First-principles data

Q: What does PBE give for KLaTi$_2$O$_6$ (potassium lanthanum titanium oxide) (Amm2)?
A: The theoretical widest gap near the Fermi level is 2.027 eV and the theoretical gap between filled and empty levels is 2.027 eV.

Task: estimate the LDA result for ScAl$_2$InO$_6$ (scandium aluminum indium oxide) (R3) (remark: doubtful: it includes the strain energy of another functional's geometry).
Answer: formation energy -3.07 eV per atom

Task: estimate the PBEsol result for the CuPt-ordered GaAs$_{0.5}$Sb$_{0.5}$(11-20) surface (4.2 Å film).
Answer: ionization potential 5.03 eV

Q: What does PBEsol give for a neutral zirconium vacancy ($\mathrm{V_{Zr}}$) in intermetallic ZrW$_2$ (I4$_1$/amd) (under -2.4% of biaxial strain in the (001) plane, 24-atom cell)?
A: The density of states within about 0.4 eV of the Fermi level is 0.745 states/eV per atom.

Q: What does WC give for ScBi$_2$FeO$_6$ (scandium bismuth iron oxide) (R3) (remark: not the ground state)?
A: The largest spin moment on one atom is 3.934 μB.

Q: What does PBEsol give for the intermetallic HfCd(1 1 0) surface (P4/nmm) (4.3 Å film)?
A: The mean distance to the nearest neighbour is 2.964 Å, the distance between the film's outermost nuclei is 2.155 Å and the shortest distance between two atoms is 2.892 Å.

Q: What does PBE give for the intermetallic FePtNi(1 0 0) surface (Imm2) (5.4 Å film)?
A: The density of states within about 0.2 eV of the Fermi level is 1.169 states/eV per atom, the spin polarisation near the Fermi level is -70.42 % and the largest spin moment on one atom is 3.156 μB.

Q: What does r2SCAN give for the (100) surface of LaNi2P2 (I4/mmm) (7.9 Å film)?
A: The surface energy is 1.23 J/m².

Q: What does LDA give for AlB2-type YB$_2$ (P6/mmm) (under -1% of biaxial strain in the (0001) plane)?
A: The density of states within about 0.4 eV of the Fermi level is 0.352 states/eV per atom.

Task: estimate the PBE result for a 2D sheet of ScNbPS$_2$ (R3m) (1 layer).
Answer: density of states within about 0.2 eV of the Fermi level 0.431 states/eV per atom

Q: What does PBEsol give for the (100) surface of Ta3Ga2 (P4/mbm) (10.3 Å film)?
A: The density of states within about 0.2 eV of the Fermi level is 0.665 states/eV per atom.

Task: estimate the MACE-MPA-0 (machine-learned potential) result for Ti2PtNiSi2 (P21/m) (remark: without LO-TO splitting).
Answer: highest zone-center phonon frequency 378 cm⁻¹

Task: estimate the MACE-MPA-0 (machine-learned potential) result for ordered ZrScIn$_{0.5}$Ga$_{0.5}$ (P-6m2).
Answer: volume 21.5 Å³ per atom

Q: What does LDA give for a 2D sheet of GaTe (gallium telluride) (R3m) (3 layers) (remark: doubtful)?
A: The electron affinity is 4.34 eV.

Task: estimate the r2SCAN result for a substitutional arsenic impurity at the germanium site ($\mathrm{As_{Ge}}$) (site 1 of 12) in Ge$_3$C (Cm) (1 in 36).
Answer: lattice constant a 6.310 Å, lattice constant b 3.650 Å, lattice constant c 24.11 Å, mean distance from the doped site to its 3 nearest neighbours 2.420 Å and change in volume per atom 0.458 %

Q: What does PBE give for Cd substituting for Al in 2H-AuAlO2 (P63/mmc) (1 in 8)?
A: The lattice constant a is 3.003 Å, the mean distance from the doped site to its 6 nearest neighbours is 2.182 Å and the change in volume per atom is 3.647 %.